According to RPBE + a Boltzmann size-effect model, MoCo2B4 (Immm) (averaged over orientations, single crystal with fully diffuse surfaces) (remark: not checked against measurements; its bulk resistivity comes from a calculation that missed its lab check) has a square-wire resistivity at 295 K (5 nm wide) of 45.3 μΩ cm, a square-wire resistivity at 295 K (10 nm wide) of 28.9 μΩ cm, a square-wire resistivity at 295 K (20 nm wide) of 20.6 μΩ cm and a square-wire resistivity at 295 K (50 nm wide) of 15.6 μΩ cm.

At the r2SCAN + a Boltzmann size-effect model level, Nb<sub>3</sub>B<sub>4</sub> (Immm) ((111) single crystal, transport along [1-10], fully diffuse surface scattering (p = 0)) (remark: not checked against measurements; its bulk resistivity comes from a calculation that missed its lab check) shows a square-wire resistivity at 295 K (5 nm wide) of 24.4 μΩ cm, a square-wire resistivity at 295 K (10 nm wide) of 16.8 μΩ cm and a square-wire resistivity at 295 K (20 nm wide) of 12.8 μΩ cm.

At the r2SCAN + a Boltzmann size-effect model level, YCoSi2 (Cmcm) ((111) top surface, current along [10-1], single crystal with fully diffuse surfaces) (remark: not checked against measurements; its bulk resistivity comes from a calculation that missed its lab check) shows a square-wire resistivity at 295 K (5 nm wide) of 33.2 μΩ cm, a square-wire resistivity at 295 K (10 nm wide) of 25.3 μΩ cm and a square-wire resistivity at 295 K (20 nm wide) of 21.4 μΩ cm.

At the r2SCAN + a Boltzmann size-effect model level, D1a WNi<sub>4</sub> (Fuchs–Sondheimer p = 0, no grain-boundary scattering, averaged over orientations) (remark: not checked against measurements; its bulk resistivity comes from a calculation that missed its lab check) shows a square-wire resistivity at 295 K (5 nm wide) of 54.5 μΩ cm, a square-wire resistivity at 295 K (10 nm wide) of 40.8 μΩ cm, a square-wire resistivity at 295 K (20 nm wide) of 34.0 μΩ cm and a square-wire resistivity at 295 K (50 nm wide) of 30.2 μΩ cm.